Within PBEsol, Ga₂Al₂N₃Sb in Pm is found to have a density of 4.821 g/cm³, a mean distance to the nearest neighbour of 1.973 Å, a lattice constant a of 5.176 Å, a lattice constant b of 3.250 Å, a lattice constant c of 7.317 Å and a β of the conventional cell of 91.61 °.